r²SCAN predicts that Sn₄Ir₃MgSr₂ [P-4m2, no. 115] has an average Bader volume per Sr atom of 19.0 Å3, an average Bader volume per Mg atom of 6.8 Å3, an average Bader volume per Ir atom of 29.2 Å3 and an average Bader volume per Sn atom of 24.8 Å3.

r²SCAN predicts that Au₄Ag [I4/m, no. 87] has an average Bader volume per Ag atom of 15.2 Å3 and an average Bader volume per Au atom of 18.1 Å3.

r²SCAN predicts that AgLa₇ [Fm-3m, no. 225] has an average Bader volume per La atom of 33.1 Å3 and an average Bader volume per Ag atom of 36.6 Å3.

r²SCAN predicts that IrCo [Pnma, no. 62] has an average Bader volume per Co atom of 9.7 Å3 and an average Bader volume per Ir atom of 15.6 Å3.

r2SCAN+U gives Cu₃B₂P₃O₁₅H₃ [Cc, no. 9] an average Bader volume per Cu atom of 9.6 Å3, an average Bader volume per H atom of 1.6 Å3, an average Bader volume per B atom of 1.1 Å3, an average Bader volume per P atom of 2.7 Å3 and an average Bader volume per O atom of 13.7 Å3.

r²SCAN predicts that Ag₁₁La₃ [Immm, no. 71] has an average Bader volume per La atom of 23.6 Å3 and an average Bader volume per Ag atom of 21.7 Å3.

r²SCAN predicts that Pb₃AgLa₅ [P6₃/mcm, no. 193] has an average Bader volume per La atom of 26.7 Å3, an average Bader volume per Ag atom of 29.0 Å3 and an average Bader volume per Pb atom of 43.6 Å3.

r2SCAN+rVV10 predicts that C₁₄H₂₀BClFeOSn [P-1, no. 2] has an average Bader volume per Cl atom of 35.4 Å3.

r2SCAN+rVV10 gives Ba2CaCl6 [Immm] an average Bader volume per Ba atom of 26.0 Å3, an average Bader volume per Ca atom of 14.1 Å3 and an average Bader volume per Cl atom of 32.1 Å3.

r2SCAN+rVV10 predicts that AuIn4S3 [Pmmn] has an average Bader volume per Au atom of 31.4 Å3, an average Bader volume per In atom of 20.7 Å3 and an average Bader volume per S atom of 26.5 Å3.

r²SCAN gives Zn₈Ag₃ [C2/m, no. 12] an average Bader volume per Ag atom of 17.7 Å3 and an average Bader volume per Zn atom of 13.8 Å3.

r²SCAN predicts that PdMgO₃ [R3c, no. 161] has an average Bader volume per Mg atom of 4.5 Å3, an average Bader volume per Pd atom of 11.3 Å3 and an average Bader volume per O atom of 12.0 Å3.